compound  system  method  remark  result
InGaZnO4 (amorphous)  Zn atom (bonded to 4 O at 1.91 to 2.11 Å), pristine, quenched model 5  HSE06 on r2SCAN geometries  such values missed their lab check; a learned potential made the glass  quadrupole coupling C_Q of ⁶⁷Zn 24.6 MHz
freestanding (111)-oriented Hf0.5Zr0.5O2 thin film 5 cation layers thick, cut from the ferroelectric orthorhombic Pca2_1 phase  both faces modified, each with 1 × (2 Cl replacing one O) per 45 Å² cell, Hf and Zr occupying alternate planes, polar along c  one-shot HSE06 on r2SCAN+rVV10 orbitals and geometries  this method missed its lab check; it may have no barrier to the lower form; only metastable; the k-mesh can miss a band edge  ionisation energy (from the bulk band edge, polarization's positive face) 7.55 eV; ionisation energy (from the bulk band edge, polarization's negative face) 9.75 eV
the first transition state in the aqueous cleavage of the Si-O bond of Si(OH)3-OZr(OH)3 (a cluster model of a silicate of Zr) by F⁻  3 further explicit waters, etchant at 1 mol/L, associative path; at this point: Si-F forms  B3LYP-D4/C-PCM  -  Si-O distance (bond to the leaving group) 1.689 Å; magnitude of the imaginary frequency 182 cm-1; Si-F distance (forming bond) 2.229 Å; angle between the forming bond and the bond to the leaving group 78 degrees
gaseous BMe(AsH3)  name: (arsine)(methyl)boron  ωB97M-V//ωB97X-D3(BJ)  not checked against measurements; the ion is at best metastable  anion vertical detachment energy 0.59 eV
clean Si(001)-2×1, with its top layer of Ge  reaction Ge2H6(g) → GeH3* + GeH3* (dissociative adsorption; the two halves go to facing atoms of two dimer rows) at whichever two nearby dimer atoms give the lowest path (bare Ge and bare Ge), 2.36 nm² cell  transition-state theory on rev-vdW-DF2//r2SCAN+rVV10  r2SCAN+rVV10 missed its lab check on barriers  log10 of the rate constant of crossing the barrier in s⁻¹ (from the adsorbed state, 800 °C) 9.2; log10 of the rate constant of crossing the barrier in s⁻¹ (from the adsorbed state, 1000 °C) 9.7
Ru adsorbed on free-standing single-layer 2H-MoS2  -  HSE06 hybrid DFT  such values missed their lab check  transition level above valence band (+1/0) 1.05 eV; transition level below conduction band (+1/0) 1.17 eV; transition level relative to the vacuum level (+1/0) -5.33 eV; transition level above valence band (0/-1) 2.05 eV; transition level below conduction band (0/-1) 0.17 eV; transition level relative to the vacuum level (0/-1) -4.33 eV
bare ruthenium(0001)  tricarbonyl(trimethylenemethane)ruthenium adsorbed on a full inhibitor layer of trimethoxy(propyl)silane (bound by Si(nPr)(OMe)3 → SiC6H15O3* + ½ H2; 1.9 per nm²), less one molecule per cell,, A = 1.57 nm², P = 10 Pa  transition-state theory on r2SCAN+rVV10  not checked against measurements; with estimated vibrations  log10 of the equilibrium fractional coverage by the intact molecule, ignoring reactions (250 °C) -3.3
unimolecular decomposition of SnH(OH)2(g) to Sn(OH)2(g) and H(g)  -  ωB97M-V//ωB97X-D3(BJ)  not checked against measurements  bond dissociation energy at 0 K 0.91 eV
wurtzite-structure AlN with 16.7% of its cation sites occupied by Gd  0 GPa, Al40Gd8N48 quasirandom supercell, single configuration, one polar domain  DFT (PBEsol)  not checked against measurements  piezoelectric constant e33 1.70 C/m²; piezoelectric constant e31 -0.72 C/m²; piezoelectric constant e15 -0.42 C/m²; piezoelectric constant e31,f of a clamped film -1.43 C/m²
reaction Ta(CO)* → Ta* + CO* on N-terminated ε-TaN(10-11)  -  rev-vdW-DF2  -  Ta-C distance in the transition state (breaking bond) 3.25 Å; magnitude of the transition state's imaginary frequency (rigid slab) 53 cm-1; net Bader charge on the adsorbate in the transition state 0.21 e; zero-point correction to the forward barrier -0.02 eV
an extra Na atom in amorphous Zn2SiO4  Fermi level at mid-gap  DD-PBE0 on r2SCAN geometries  not checked against measurements; a learned potential made the glass  most stable charge state 1 e
CH3C(CH2)NCCHN adsorbed on Ni-terminated δ-Ni2Si(100) (axes b < a < c)  -  r2SCAN+rVV10//rev-vdW-DF2  the same calculation in rev-vdW-DF2 missed its lab check  formation energy (against CH4(g), NH3(g) and H2(g)) 6.73 eV